Calculated properties

Calculations on Hf on Al's site next to Mg on Al's site in θ-Al2O3 (C2/m) (charge -1, spin 1/2, on the Al site with 6 O at a mean 1.93 Å and the Al site with 6 O at a mean 1.93 Å, about C1 symmetry) with hybrid DFT (HSE06) yield a total spin-up minus spin-down population of the Al atoms of 0.23 electrons, a total spin-up minus spin-down population of the Hf atoms of 0.42 electrons, a total spin-up minus spin-down population of the Mg atoms of 0.00 electrons and a total spin-up minus spin-down population of the O atoms of 0.36 electrons.
With DD-PBE0 on HSE06 geometries, we obtain for the vacancy–Ga complex (V_Al–Ga_Al) in wurtzite AlN (spin-1/2 center with charge -2, near-Cs symmetry) a total spin-up minus spin-down population of the Al atoms of 0.00 electrons, a total spin-up minus spin-down population of the Ga atoms of 0.00 electrons and a total spin-up minus spin-down population of the N atoms of 1.00 electrons.